Calculations on Li5CuSe3 (P3m1) with hybrid DFT (HSE06) yield a formation energy of -1.2 eV atom⁻¹.
Calculations on Cs2SiN2 (Ibam, orthorhombic) with hybrid DFT (HSE06) yield a calculated energy band gap of 1.6 eV.
Calculations on BaCoMnOS2 (P21/m) (transition: Néel) with r2SCAN fit to orders, Monte Carlo yield a Néel temperature from energy mapping of 236 K.
With DFT (r2SCAN), we obtain for HfNi3Au2 (Cc) (no spin) a ρ of 14.62 g/cm³, a cohesive energy of the solid of 4.87 eV atom⁻¹ and a DOS(EF) of 0.511 per eV per atom.
With hybrid DFT (HSE06), we obtain for Na2SiO3 (Cmc21) a calculated energy band gap of 5.7 eV.
With HSEsol, we obtain for AuMgCsSe2 (Cmme, orthorhombic) a magnetization M of 0.0 Bohr magnetons per atom.
In experiments on Ni3S2 (R32), the cohesive energy is 4.3 eV per atom. In experiments on Ni3S2 (heazlewoodite, R32), the density is 5.82 g/cm³ (measured specific gravity, natural mineral). With DFT (r2SCAN), we obtain for Ni3S2 (P-421m) a ρ of 5.98 g/cm³, an energy relative to the most stable decomposition products of 40 meV/atom, a cohesive energy of the solid of 4.37 eV atom⁻¹ and a DOS(EF) of 0.67 per eV per atom.
With DFT (r2SCAN), we obtain for a (0001)-oriented surface of InMgLa (P63/mmc, hexagonal) a surface energy of 0.9 J/m^2.
Calculations on VFeSr2O6 (Cmmm, orthorhombic) with r2SCAN+U yield a ρ of 5.37 g/cm³ and an energy relative to the most stable decomposition products of 71 meV/atom.
In experiments on CaB2O4 (orthorhombic, Pbcn), the formation enthalpy is -2031 kJ/mol. Calculations on CaB2O4 (Aea2, orthorhombic) with DFT (r2SCAN) yield a formation energy of -2.9 eV atom⁻¹.
Calculations on CuAuI2 (P21/m) with r2SCAN+rVV10 yield a ρ of 7.48 g/cm³, an energy relative to the most stable decomposition products of 107 meV/atom and a cohesive energy of the solid of 2.74 eV atom⁻¹.
With DFT (r2SCAN), we obtain for Cs2LuAlO4 (I-4) an atomic volume of 20 Å³/atom.
Calculations on Sr2B2O5 (P-1) with DFT (r2SCAN) yield a formation energy of -3.0 eV atom⁻¹.
With DFT (r2SCAN), we obtain for PdMnAs (P21/m, monoclinic) an atomic volume of 16 Å³/atom.
With DFT (PBE), we obtain for CoMnLiSb (F-43m, cubic) a magnetization M of 1.0 Bohr magnetons per atom.
With DFT (PBE), we obtain for CaHfSiO5 (C2/c) an atomic volume of 13 Å³/atom.
Measurements on CoSrO3 (perovskite, Pm-3m) find a density of 5.605 g/cm³ (from unit-cell volume). With DFT (r2SCAN), we obtain for 2H-CoSrO3 a ρ of 5.51 g/cm³, a cohesive energy of the solid of 5.04 eV atom⁻¹ and a DOS(EF) of 0.51 per eV per atom.
Measurements on ZrI3 (phase not stated) find a density of 5.18 g/cm³. With r2SCAN+rVV10, we obtain for ZrI3 (Pmmn, orthorhombic) a ρ of 5.11 g/cm³ and a cohesive energy of the solid of 3.70 eV atom⁻¹.
With r2SCAN+rVV10, we obtain for SnP2S6 (R3, rhombohedral) a magnetization M of 0.0 Bohr magnetons per atom.
With r2SCAN0, we obtain for MgNa2F4 (I4/mmm, tetragonal) a calculated Eg (direct) of 9.76 eV, a ρ of 2.86 g/cm³ and an energy relative to the most stable decomposition products of 60 meV/atom.
Calculations on AlFe2Sr3O8 (Pmmm, orthorhombic) (double counting: fixed, kelvin: 600) with PBEsol+DMFT at 600 K with a fixed double counting yield a magnetic-ion character at the poorer band edge in DMFT, set to 0 if gapless or if a wide band determines the gap of 0.0 %.
With DFT (r2SCAN), we obtain for orthorhombic inverse perovskite Ca3SiO (Pnma, orthorhombic) a ρ of 2.63 g/cm³, an energy relative to the most stable decomposition products of -26 meV/atom and a cohesive energy of the solid of 4.39 eV atom⁻¹.
Calculations on Sn3PtPd5 (P63/mcm, hexagonal) with DFT (r2SCAN) yield an atomic volume of 17 Å³/atom.
Calculations on Cu4NaAs2 (R-3m, rhombohedral) with DFT (r2SCAN) yield a formation energy of -0.2 eV atom⁻¹.